First-principles data

Calculations on Li3Mg3Cu (R3m) with r²SCAN yield a density ρ of 2.03 g/cc, a crystal binding energy relative to isolated atoms of 1.95 eV/atom and a density of states at the Fermi energy of 0.387 per eV per atom. With rev-vdW-DF2, we obtain for Ti2SCl2 (P-3m1) (no spin) a density ρ of 3.55 g/cc and a density of states at the Fermi energy of 0.452 per eV per atom. With r²SCAN, we obtain for Rb4Pb9 (I4mm) a density ρ of 6.47 g/cc, an E_hull (compound itself excluded from the hull) of 6 meV/atom and a crystal binding energy relative to isolated atoms of 2.46 eV/atom. Calculations on As₃GeMn₄ (Pmm2, no. 25) with r²SCAN yield a density ρ of 6.29 g/cc, an E_hull (compound itself excluded from the hull) of 5 meV/atom, a crystal binding energy relative to isolated atoms of 3.54 eV/atom and a density of states at the Fermi energy of 0.40 per eV per atom. Calculations on CrNaTe₃ (Cmcm, no. 63) with GGA-PBE yield a density ρ of 4.84 g/cc, a crystal binding energy relative to isolated atoms of 2.79 eV/atom and a density of states at the Fermi energy of 0.36 per eV per atom. Calculations on As₂BaNa₂Zn (Pmc2₁, no. 26) with r²SCAN yield a density ρ of 4.21 g/cc, an E_hull (compound itself excluded from the hull) of 3 meV/atom and a crystal binding energy relative to isolated atoms of 2.71 eV/atom. With r²SCAN, we obtain for AgO (P21/c) a density ρ of 7.59 g/cc and an E_hull (compound itself excluded from the hull) of -30 meV/atom. Measurements on it find a density of 7.5 g/cm³ (298 K). Calculations on Cs₂P₂Ti (Ibam, no. 72) with GGA-PBE yield a density ρ of 3.46 g/cc, an E_hull (compound itself excluded from the hull) of -16 meV/atom and a crystal binding energy relative to isolated atoms of 3.41 eV/atom. Calculations on As₂S₅Sn (C2, no. 5) with GGA-PBE yield a density ρ of 2.30 g/cc, an E_hull (compound itself excluded from the hull) of 46 meV/atom and a crystal binding energy relative to isolated atoms of 3.24 eV/atom. With r²SCAN+U, we obtain for BaLaMnMoO₆ (R3, no. 146) a density ρ of 6.45 g/cc and an E_hull (compound itself excluded from the hull) of 47 meV/atom. Calculations on CuLaNb₂O₇ (P4/mmm, no. 123) with r²SCAN yield a density ρ of 4.72 g/cc, an E_hull (compound itself excluded from the hull) of 59 meV/atom and a crystal binding energy relative to isolated atoms of 6.47 eV/atom. Calculations on tetragonal gadolinium oxybromide with GGA-PBE yield a density ρ of 5.90 g/cc, an E_hull (compound itself excluded from the hull) of -87 meV/atom and a crystal binding energy relative to isolated atoms of 5.63 eV/atom. Calculations on Nb5O11 (P-4m2) with r²SCAN yield a density ρ of 4.90 g/cc, an E_hull (compound itself excluded from the hull) of 85 meV/atom, a crystal binding energy relative to isolated atoms of 6.72 eV/atom and a density of states at the Fermi energy of 0.36 per eV per atom. With r²SCAN, we obtain for dihafnium nitride (Hf₂N) (P4₂/mnm, no. 136) a density ρ of 13.37 g/cc, a crystal binding energy relative to isolated atoms of 7.19 eV/atom and a density of states at the Fermi energy of 0.40 per eV per atom. With r²SCAN+D4, we obtain for LiH₂PO₄·H₂O (P1, no. 1) a density ρ of 1.89 g/cc and an E_hull (compound itself excluded from the hull) of 43 meV/atom. Calculations on LiClO3 (P1) with r²SCAN yield a density ρ of 2.35 g/cc, an E_hull (compound itself excluded from the hull) of 141 meV/atom and a crystal binding energy relative to isolated atoms of 2.98 eV/atom. Experimentally, LiClO3 (phase not stated) has a density of 2.631 g/cm³ (293 K). Calculations on molybdenum phosphide (MoP) (P6̄m2, no. 187) with r²SCAN yield a density ρ of 7.31 g/cc, a crystal binding energy relative to isolated atoms of 5.22 eV/atom and a density of states at the Fermi energy of 0.37 per eV per atom. In experiments on it, the density is 7.34 g/cm³ (hexagonal, 298 K). Calculations on Ni₃S₂Sb₂ (C2/m, no. 12) with r²SCAN+rVV10 yield a density ρ of 6.74 g/cc, an E_hull (compound itself excluded from the hull) of 33 meV/atom, a crystal binding energy relative to isolated atoms of 4.13 eV/atom and a density of states at the Fermi energy of 0.28 per eV per atom. Calculations on O₄VZn₂ (Imma, no. 74) with GGA-PBE yield a density ρ of 5.35 g/cc, an E_hull (compound itself excluded from the hull) of 65 meV/atom and a crystal binding energy relative to isolated atoms of 4.63 eV/atom. Experimentally, O4VZn2 (Fd-3m) has a density of 5200 kg/m³. Calculations on Cs₂IInO₆ (R3̄m, no. 166) with r²SCAN+rVV10 yield a density ρ of 6.28 g/cc and a crystal binding energy relative to isolated atoms of 3.55 eV/atom. With r²SCAN, we obtain for BaMgN₃Ta (I4mm, no. 107) a density ρ of 7.33 g/cc, an E_hull (compound itself excluded from the hull) of 32 meV/atom and a crystal binding energy relative to isolated atoms of 5.63 eV/atom. Calculations on LuTi2Ga4 (I4/mmm) with r²SCAN yield a density ρ of 7.57 g/cc, an E_hull (compound itself excluded from the hull) of -10 meV/atom, a crystal binding energy relative to isolated atoms of 4.16 eV/atom and a density of states at the Fermi energy of 0.49 per eV per atom. With r²SCAN+D4, we obtain for C3H3PN2 (Cm) a density ρ of 1.34 g/cc and an E_hull (compound itself excluded from the hull) of 506 meV/atom. Calculations on C₂CoSc₂ (Immm, no. 71) (treated as non-magnetic) with r²SCAN yield a density ρ of 5.31 g/cc, a crystal binding energy relative to isolated atoms of 5.85 eV/atom and a density of states at the Fermi energy of 0.71 per eV per atom. Calculations on EuGa₂Se₄ (Cccm, no. 66) with r²SCAN+rVV10 yield a density ρ of 5.57 g/cc, an E_hull (compound itself excluded from the hull) of -32 meV/atom, a crystal binding energy relative to isolated atoms of 3.95 eV/atom and a density of states at the Fermi energy of 0.05 per eV per atom. As measured, EuGa2Se4 (orthorhombic, Fddd) has a density of 5.48 g/cm³ (X-ray density). Calculations on AgCaFSe (P4/nmm, no. 129) with r²SCAN yield a density ρ of 5.56 g/cc, an E_hull (compound itself excluded from the hull) of 21 meV/atom and a crystal binding energy relative to isolated atoms of 4.29 eV/atom. Calculations on CrLiSe₂ (Pnma, no. 62) with r²SCAN yield a density ρ of 4.98 g/cc and a crystal binding energy relative to isolated atoms of 3.61 eV/atom. With r²SCAN, we obtain for Al₅Fe₁₁W₄ (I4/m, no. 87) a density ρ of 9.67 g/cc, a crystal binding energy relative to isolated atoms of 5.14 eV/atom and a density of states at the Fermi energy of 0.65 per eV per atom. With rev-vdW-DF2, we obtain for indium oxybromide (InOBr) (Pmmn, no. 59) a density ρ of 5.37 g/cc and an E_hull (compound itself excluded from the hull) of -1 meV/atom. With r²SCAN, we obtain for Rh₃Sn (I4/mmm, no. 139) (treated as non-magnetic) a density ρ of 11.75 g/cc, a crystal binding energy relative to isolated atoms of 5.16 eV/atom and a density of states at the Fermi energy of 1.45 per eV per atom. With r²SCAN, we obtain for BaF₆Mg₂ (P4/mmm, no. 123) a density ρ of 3.84 g/cc and a crystal binding energy relative to isolated atoms of 5.11 eV/atom. With r²SCAN, we obtain for H₄NaV (P4/nmm, no. 129) a density ρ of 2.51 g/cc, a crystal binding energy relative to isolated atoms of 2.66 eV/atom and a density of states at the Fermi energy of 0.128 per eV per atom.